{"compound": "HfPtSi", "space_group": "F-43m", "system": "under biaxial strain of +1.5% in the (111) plane", "method": "GGA-PBEsol", "calculated E_gap [eV]": 1.09}
{"compound": "gallium(III) arsenide (GaAs)", "system": "under biaxial strain of +1.2% in the (001) plane", "method": "HSE03", "calculated E_gap [eV]": 1.04, "measured": "unstrained GaAs (F-43m): band gap = 1.42 eV (300 K)"}